{"formula": "TiBr2", "case": "2D slab, +2.4% uniaxial strain along the shortest lattice vector, other dimensions fixed", "xc": "SevenNet-0 (machine-learned potential)", "strain-induced change in total energy [meV per atom]": 2.704, "σ_2D (uniaxial, tensile positive) [N/m]": 0.938}
{"formula": "SrCu2O2", "sg": "I41/amd", "case": "+2% biaxial strain in the (110) plane, other dimensions held", "xc": "GGA-PBE", "strain-induced change in total energy [meV per atom]": 6.764, "average in-plane normal stress (+ tensile, − compressive) [GPa]": 3.612}
{"formula": "WMo3S4Se4", "sg": "P3m1", "case": "+2% biaxial strain in the (0001) plane, other dimensions held", "xc": "MACE-MPA-0+D3(BJ) (machine-learned potential)", "strain-induced change in total energy [meV per atom]": 13.12, "average in-plane normal stress (+ tensile, − compressive) [GPa]": 5.179}
{"formula": "GeSiO4", "sg": "#65", "case": "shear strain of +3.38% between the [001] and [100] directions", "xc": "rigid-ion Morse (force field)", "strain-induced change in total energy [meV per atom]": 6.789, "shear stress [GPa]": 7.262}
{"formula": "Ti3N2O3", "sg": "#36", "case": "biaxially strained by +2.4% in the (001) plane, cell otherwise fixed", "xc": "PET-OMat-S (machine-learned potential)", "strain-induced change in total energy [meV per atom]": 18.07, "average in-plane normal stress (+ tensile, − compressive) [GPa]": 9.557}
{"formula": "BaSrHfTiO6", "sg": "#216", "case": "biaxially strained by -2.25% in the (001) plane, cell otherwise fixed", "xc": "MACE-MPA-0 (machine-learned potential)", "strain-induced change in total energy [meV per atom]": 18.53, "average in-plane normal stress (+ tensile, − compressive) [GPa]": -10.35}
{"formula": "Cu2CdSnTe2S2", "sg": "Fmm2", "case": "+1% biaxial strain in the (001) plane", "xc": "AM05", "strain-induced change in total energy [meV per atom]": 0.992, "average in-plane normal stress (+ tensile, − compressive) [GPa]": 0.617}
{"formula": "Sn7Ge", "sg": "P-43m", "case": "-0.75% biaxial strain in the (110) plane", "xc": "PET-OMAD-S (machine-learned potential)", "strain-induced change in total energy [meV per atom]": 0.872, "average in-plane normal stress (+ tensile, − compressive) [GPa]": -0.551}
{"formula": "WMoO6", "sg": "#103", "case": "-1.5% equibiaxial strain in (100)", "xc": "GGA-PBE", "strain-induced change in total energy [meV per atom]": 2.570, "average in-plane normal stress (+ tensile, − compressive) [GPa]": -2.136}
{"formula": "KLaC2O6", "sg": "#8", "case": "-1.5% equibiaxial strain in (001)", "xc": "PET-MAD-S 1.6 (machine-learned potential)", "strain-induced change in total energy [meV per atom]": 1.802, "average in-plane normal stress (+ tensile, − compressive) [GPa]": -1.412}
{"formula": "Sn3Ge4C", "sg": "#156", "case": "biaxially strained by -2.25% in the (10-10) plane, cell otherwise fixed", "xc": "SevenNet-0 (machine-learned potential)", "strain-induced change in total energy [meV per atom]": 10.70, "average in-plane normal stress (+ tensile, − compressive) [GPa]": -3.389}
{"formula": "Y3TaO7", "sg": "#63", "case": "-2% equibiaxial strain in (001)", "xc": "PET-OMat-S (machine-learned potential)", "strain-induced change in total energy [meV per atom]": 9.620, "average in-plane normal stress (+ tensile, − compressive) [GPa]": -5.867}
{"formula": "Ta2Se8I", "sg": "#97", "case": "biaxially strained by +1.6% in the (001) plane, cell otherwise fixed", "xc": "PET-OMat-S (machine-learned potential)", "strain-induced change in total energy [meV per atom]": 1.384, "average in-plane normal stress (+ tensile, − compressive) [GPa]": 0.461}
{"formula": "Ca2SnPBr3", "sg": "#123", "case": "uniaxially strained by +0.75% along [100]", "xc": "SevenNet-l3i5 (machine-learned potential)", "strain-induced change in total energy [meV per atom]": 0.340, "uniaxial stress (+ tensile, − compressive) [GPa]": 0.485}
{"formula": "MnCo7", "sg": "P4/mmm", "case": "+2.4% biaxial strain in the (001) plane, other dimensions held", "xc": "MEAM (force field)", "strain-induced change in total energy [meV per atom]": 15.85, "average in-plane normal stress (+ tensile, − compressive) [GPa]": 9.004}
{"formula": "WMoSe4", "sg": "#187", "case": "-0.8% equibiaxial strain in (0001)", "xc": "GFN1-xTB (tight binding)", "remark": "doubtful: it relaxed to a cell whose proportions differ from the given one's by over 8%", "strain-induced change in total energy [meV per atom]": 1.369, "average in-plane normal stress (+ tensile, − compressive) [GPa]": -1.449}